First-principles data

According to DFT (r2SCAN), TiGeRuO6 in Pc has a V/N of 10.0 Å3/atom. At the DFT (r2SCAN) level, TlCu$_{3}$Ti$_{2}$S$_{5}$ in Cmcm shows a V/N of 17.7 Å3/atom. At the DFT (r2SCAN) level, Y$_{5}$ThCo$_{3}$C$_{6}$ in Imm2 shows a V/N of 16.2 Å3/atom. At the r2SCAN+rVV10 level, ZrSn$_{2}$Se$_{6}$ in P2$_{1}$/m shows a V/N of 26.9 Å3/atom. According to DFT (r2SCAN), Sr$_{2}$Al$_{2}$SiO$_{7}$ in P2$_{1}$ has a V/N of 13.5 Å3/atom. According to DFT (r2SCAN), Cr$_{6}$C in C2/m has a V/N of 11.6 Å3/atom. According to r2SCAN+U, Mg$_{3}$V$_{7}$Si$_{5}$O$_{20}$ in C2/m has a V/N of 9.8 Å3/atom. According to DFT (r2SCAN), MnAu$_{2}$Sn$_{3}$ in R$\bar{3}$c has a V/N of 22.3 Å3/atom. At the DFT (r2SCAN) level, FeRuO$_{4}$ in Pnc2 shows a V/N of 10.2 Å3/atom. According to r2SCAN+rVV10, OsSbTe in P2$_{1}$/c has a V/N of 22.4 Å3/atom. According to DFT (r2SCAN), Zr$_{2}$Ge in P6$_{2}$22 has a V/N of 20.1 Å3/atom. At the DFT (r2SCAN) level, Ta3Fe6GaSn2 in Immm shows a V/N of 14.2 Å3/atom. According to DFT (r2SCAN), NiSi3 in R-3m has a V/N of 15.8 Å3/atom. At the DFT (r2SCAN) level, Ca2Sc2O5 in Pbam shows a V/N of 12.4 Å3/atom. At the r2SCAN+rVV10 level, AgZn$_{2}$InSe$_{4}$ in Pc shows a V/N of 24.8 Å3/atom. According to DFT (r2SCAN), ScFeRu2 in Fm-3m has a V/N of 14.6 Å3/atom. At the DFT (r2SCAN) level, Hf$_{3}$MoN$_{6}$ in P2$_{1}$/c shows a V/N of 10.6 Å3/atom. At the DFT (r2SCAN) level, Na$_{2}$OsF$_{7}$ in P$\bar{3}$ shows a V/N of 16.1 Å3/atom. According to r2SCAN+rVV10, SrCaAu$_{2}$As$_{2}$ in P$\bar{3}$m1 has a V/N of 23.1 Å3/atom. According to r2SCAN+rVV10, AlNbIrTe$_{5}$ in P6$_{3}$mc has a V/N of 27.6 Å3/atom. According to DFT (r2SCAN), BaLa5Ga3 in I4/mmm has a V/N of 33.2 Å3/atom. According to r2SCAN0, caesium metaphosphate (CsPO$_{3}$) in C222$_{1}$ has a V/N of 19.1 Å3/atom. According to r2SCAN+rVV10, Pb$_{3}$S in I4/mmm has a V/N of 29.8 Å3/atom. According to DFT (r2SCAN), CeTiGe2 in P4/mmm has a V/N of 21.4 Å3/atom.